First-principles data

- rhombohedral I1 P1 Sr1 Zr1 (R3m), strontium-site calcium (CaSr), substituted fraction x = 1/7: r²SCAN a-axis length 4.090 Å, unit-cell parameter c 22.67 Å, mean distance between the dopant and its 3 nearest neighbours 2.802 Å, ΔV_atom/V_atom -0.901 %